formula & functional & remark & reaction energy E$_{rxn}$, non-interacting separate adsorbates [eV] \\
\hline
reaction NH$_2$* + O* → NH* + OH* on the Ru(10-11) surface & rev-vdW-DF2 & not checked against measurements & -0.05 \\